Simulation summary

Formula  Space group  Method  Net moment [μB/atom]
Tl$_2$F$_5$  C2/c  r2SCAN  0.00
Ru$_3$Al$_2$Ge  P-3m1  r2SCAN  0.00
Pb7Sn24BTe32  R3m  HSEsol  0.00
Ga$_7$Al$_8$SiSb$_{16}$  P1  HSEsol  0.00
Pt5PbSi  P4/mmm  PBEsol  0.00
Hf$_3$Zr$_2$Al$_2$Si$_2$  P2$_1$/c  r2SCAN  0.00
GeSiSe$_3$  P2$_1$/c  r²SCAN+D4  0.00
Bi$_2$CuFeO$_6$  R3  HSE06  0.30